## SrCo3Ge2 (P6_3/mmc)
r²SCAN + SOC results
magnetic anisotropy constant: -0.81 MJ/m³
magnetic anisotropy energy: -0.17 meV per magnetic atom

## Ba4In3Sn (Pmm2), 119Sn Mössbauer resonance
DFT-r2SCAN results
isomer shift against CaSnO3 or SnO2 (Sn): 1.98 mm/s
quadrupole splitting (Sn): 0.99 mm/s
field gradient Vzz (Sn): -10.6 ×10²¹ V/m²
field gradient's asymmetry (Sn): 0.90

## SrCu2Ga2 (P4/nmm)
DFT-r2SCAN results
remark: metallic, and in good metals electrons carry most of the heat
bulk over shear modulus: 2.93
longitudinal sound speed: 4.01 km/s
transverse sound speed: 1.94 km/s
mean sound speed: 2.18 km/s
Debye temperature: 244 K
minimum lattice thermal conductivity: 0.62 W/(m K)

## ZrFeRhGa (F-43m)
DFT-r2SCAN results
states at Fermi level: 0.39 per eV per atom
unenhanced Sommerfeld coefficient: 3.72 mJ/(mol K²)

## sinoite (Si2ON2)
DFT-r2SCAN results
remark: signs depend on the cell's orientation
electrons' part of the Pockels coefficient (r33): 0.23 pm/V

## BiS2 (10-1) [C2/m] with an InGaAs2 (001) [P-4m2] [zincblende (100)] overlayer
r²SCAN+rVV10 with HSE06 band edges results
remark: this method missed its lab check
conduction offset (film less substrate): 0.10 eV

## PtTeS/Bi2Te2Se heterobilayer
HSE06 with a spin-orbit shift results
computed lower sheet's gap: 0.506 eV
computed upper sheet's gap: 1.230 eV

## SrZrO3 (010) [Pnma] with a Bi2OS2 (001) [P4/nmm] overlayer
r²SCAN+rVV10 with HSE06 band edges results
valence offset (film less substrate): 1.99 eV
conduction offset (film less substrate): -2.65 eV

## Ca2Ir2Si (C2/c)
DFT-r2SCAN results
quadrupole coupling size (Ir): 709 MHz
highest NQR line (Ir): 369 MHz

## Ba2Ni2Zn (C2/m)
r²SCAN+rVV10 results
mean Bader charge (Ba): 0.66 e
mean Bader charge (Ni): -0.58 e
mean Bader charge (Zn): -0.16 e

## Ba2Hf3O8 (C2/m), hafnium antisite on the barium site
r²SCAN with HSE06 band edges results
transition level above valence band (+2/0): 4.82 eV
transition level below conduction band (+2/0): 0.89 eV

## Fe2TiO5 (Cmc2_1)
DFT-r2SCAN results
slowest magnon speed: 5.6 km/s

## ThNCl (P4/nmm)
DFT-r2SCAN results
hole polaron mass: 3.2 m_e

## wurtzite-derived CdGeN2
GW (G0W0@r²SCAN) results
computed band gap with spin-orbit coupling: 2.39 eV

## Sr3BiN (100) [Pm-3m] with a ZrC (100) [Fm-3m] overlayer
r²SCAN+rVV10 with HSE06 band edges results
remark: this method failed a lab check: a barrier's change between two metals on one substrate
hole barrier: -0.04 eV

## ordered BaTe0.75Se0.25 (Cmmm)
r²SCAN+rVV10 and r²SCAN results
hole polaron mass: 1.0 m_e